Simulation summary

A neutral F interstitial in TaWSe4 (space group P-6m2) (24-atom cell) was studied in r²SCAN+rVV10, where its density of states within about 0.4 eV of the Fermi level equals 0.199 states/eV per atom.

Within r²SCAN+rVV10, a Pb$_\text{Al}$ center (next to 6 Al, 2 Nb and 4 Ti) in Ti$_4$NbAl$_5$ (space group Cm) (site fraction 1/15) is found to have a density of states within about 0.4 eV of the Fermi level of 0.685 states/eV per atom.

Within r²SCAN+SOC, a neutral V$_\text{Ir}$ center (site 1 of 3) in Sr$_2$Ir$_4$InGe$_3$ (space group P$\bar{4}$m2) (supercell of 30 atoms) is found to have a density of states within about 0.4 eV of the Fermi level of 0.459 states/eV per atom.

Within HSE06, MgGa (space group P$\bar{6}$m2) is found to have a density of states within about 0.4 eV of the Fermi level of 0.309 states/eV per atom.

Within HSE06, a neutral V$_\text{Rh}$ center (site 1 of 3) in La$_2$Rh$_4$CuSn$_3$ (space group P$\bar{4}$m2) (supercell of 30 atoms) is found to have a density of states within about 0.4 eV of the Fermi level of 0.460 states/eV per atom.

Within r2SCAN, a neutral V$_\text{B}$ center (site 1 of 2) in TiWB$_2$ (space group Amm2) (supercell of 28 atoms) is found to have a density of states within about 0.4 eV of the Fermi level of 0.279 states/eV per atom.

Within HSEsol, a neutral Co$_\text{Pd}$ center (next to 4 Fe, 6 Ni and 2 Pd) in Fe$_3$CoPd$_2$Ni$_6$ (space group Pm) (supercell of 24 atoms) (remark: doubtful: the cells may be in different spin or electronic states, so their differences needn't come from the stated change) is found to have a density of states within about 0.4 eV of the Fermi level of 0.190 states/eV per atom, a spin polarisation near the Fermi level of -0.36 % and a net spin moment of the cell of 36.16 μB.

Within HSE06, MnPt$_5$As (space group P4/mmm) is found to have a density of states within about 0.4 eV of the Fermi level of 0.332 states/eV per atom, a spin polarisation near the Fermi level of 10.82 % and a largest spin moment on one atom of 4.415 μB.

Within r²SCAN+SOC, a sheet of ScGeTe$_3$ is found to have a density of states within about 0.4 eV of the Fermi level of 0.390 states/eV per atom.

Within r²SCAN+SOC, NiCuSn6 (space group R-3) is found to have a density of states within about 0.4 eV of the Fermi level of 0.420 states/eV per atom.

Within r2SCAN, Ni substituting for Ir in SrCaIr2Si2 (space group P4mm) (1 in 8) is found to have a density of states within about 0.4 eV of the Fermi level of 0.458 states/eV per atom.

A neutral V$_\text{Se}$ center (next to 3 Ca and 3 La) in Ca$_3$La$_5$Se$_8$ (space group R$\bar{3}$m) (supercell of 32 atoms) was studied in vdW-DF-cx, where its density of states within about 0.4 eV of the Fermi level equals 0.511 states/eV per atom.

Cu substituting for Ni (next to 8 Al and 6 Ni) in RuNi3Al4 (space group P4/mmm) (1 in 12) was studied in BEEF-vdW, where its density of states within about 0.4 eV of the Fermi level equals 0.447 states/eV per atom.

Within r2SCAN, Ti$_2$Pd$_2$Ni$_2$InAl (space group P$\bar{4}$m2) is found to have a density of states within about 0.4 eV of the Fermi level of 0.728 states/eV per atom.

A neutral Rh$_\text{Sn}$ center (4-fold site) in SrRh$_2$Sn$_2$ (space group P4/nmm) (supercell of 30 atoms) was studied in r2SCAN, where its density of states within about 0.4 eV of the Fermi level equals 0.561 states/eV per atom.

A neutral Li$_\text{i}$ center in ordered Sn$_{0.1}$Si$_{0.4}$Ge$_{0.5}$ (space group R3m) (supercell of 30 atoms) was studied in HISS (remark: doubtful), where its density of states within about 0.4 eV of the Fermi level equals 0.181 states/eV per atom.

A neutral Nb interstitial in NbW3S7Te (space group P3m1) (36-atom cell) was studied in HSE06+D3(BJ), where its density of states within about 0.4 eV of the Fermi level equals 0.253 states/eV per atom.

Within HSE06, a neutral V$_\text{O}$ center (site 1 of 3) in La$_6$NO$_5$ (space group C2/m) (supercell of 36 atoms) is found to have a density of states within about 0.4 eV of the Fermi level of 0.352 states/eV per atom.

A neutral O$_\text{i}$ center in Ti$_6$VMoC$_4$ (space group R3m) (supercell of 24 atoms) was studied in BLYP, where its density of states within about 0.4 eV of the Fermi level equals 0.711 states/eV per atom.

Within HSE12s, a La$_\text{Yb}$ center in rock salt ytterbium monoarsenide (site fraction 1/16) is found to have a density of states within about 0.4 eV of the Fermi level of 0.904 states/eV per atom.

Within N12, SrCaGaSi (space group Amm2) is found to have a density of states within about 0.4 eV of the Fermi level of 0.472 states/eV per atom.

V$_5$CrC$_4$ (space group Cm) was studied in PBEsol, where its density of states within about 0.4 eV of the Fermi level equals 0.579 states/eV per atom and its energy of mixing from Cr3C2 and V3C2 in the Cmcm structure equals 6.927 meV/atom.

SrCaRuGa (space group Pm) was studied in r²SCAN+D3(BJ)-ATM, where its density of states within about 0.4 eV of the Fermi level equals 0.640 states/eV per atom.

SnSTe (space group I4$_1$md) was studied in PBEsol+D3(BJ), where its density of states within about 0.4 eV of the Fermi level equals 0.371 states/eV per atom.